First-principles data

We ran DFT (r2SCAN) on the (100) surface of PtAg2 (P2/m) (20.8 Å film) and found that its mean nearest-neighbor separation is 2.790 Å, its extent of the slab's atomic coordinates along the surface normal is 19.00 Å and its minimum atomic pair distance r_min is 2.707 Å. We ran TASK on the (110) surface of CaGaI3 (C2/m) (19.4 Å film) and found that its calculated direct gap E_g,dir is 4.317 eV. When AgF6PtRb (P312) is calculated with SevenNet-0 (machine-learned potential), the single-crystal elastic constant C44 is 8.58 GPa and the Voigt-Reuss-Hill Poisson ratio ν_VRH is 0.358. When the (001) surface of MoCoNi2 (Cmcm) (6.2 Å film) is calculated with DFT (r2SCAN), the density of states within about 0.2 eV of the Fermi energy is 0.795 states/eV per atom. When the (100) surface of Fe3Al (I4/mmm) (8.0 Å film) is calculated with SevenNet-0 (machine-learned potential), the γ_surf is 1.83 J m-2. When a neutral vacancy on the Sn sublattice in Cu4In3Sn (Pmm2) (32-atom simulation cell) is calculated with DFT (r2SCAN), the mean outward relaxation of the nearest neighbours around the defect is 0.075 Å and the maximum displacement of a host atom from its unrelaxed position is 0.191 Å. When Si4Ta3Ti2 (P21/c) is calculated with DFT (r2SCAN), the lattice parameter a is 6.732 Å, the unit-cell parameter b is 6.754 Å, the lattice constant c is 6.538 Å, the calculated density is 8.890 g/cm^3, the mean nearest-neighbor separation is 2.520 Å and the conventional unit cell angle β is 109.3 °. We ran hybrid DFT (HSE06) on Ca2Mg4Zn(0001) surface (R-3m) (film 14.8 angstroms in thickness) and found that its calculated band gap E_g is 0.00 eV. When the (11-20) surface of Mg2PbS3 (P-3m1) (5.7 Å film) is calculated with hybrid DFT (HSE06), the mean nearest-neighbor separation is 2.586 Å, the extent of the slab's atomic coordinates along the surface normal is 4.143 Å and the minimum atomic pair distance r_min is 2.498 Å. When Al7As3P4 (P1) is calculated with evGW@r2SCAN, the calculated maximum gap around the Fermi energy is 2.290 eV and the calculated energy separation between the highest filled and lowest empty states is 2.290 eV. When Cd-site In in CdO2Zn (Cmmm) (substituted fraction x = 1/8) is calculated with hybrid DFT (HSE06) (remark: doubtful: it includes the strain energy of another functional's geometry), the substitution energy is -0.56 eV. We ran vdW-DF3-opt1 on Ba2Si(001) surface (Pnma) (film 14.9 angstroms in thickness) (remark: doubtful: the gap is so narrow that the bands may be crossed or inverted) and found that its calculated band gap E_g is 0.02 eV.